Simulation summary

Crystal; System; Method; Remark; Transition level above valence band of 4H-SiC (0/-1) [eV]
O interstitial near the interface of SiO₂ on both c-plane faces of 4H-SiC (model no. 3); interface 1 of SiO₂ on Si-face 4H-SiC (0001), 4.6 Å into the 4H-SiC, coordinated by 1 C and 1 Si in charge state 0 and by 3 Si in charge state -2; HISS; "one site in one model; one charge is only metastable; the same calculation in HSE06 missed its lab check"; 3.94